Formula, Space group, Case, Functional, Calculated bandgap energy [eV], measured
Ca2PtPd, Fm-3m, -, OFR2, 0.00, -
zinc blende AlN, -, +2% biaxial (001) strain at constant perpendicular cell length, HSE03, 4.18, "unstrained AlN (zincblende, F-43m): band gap 5.34 eV"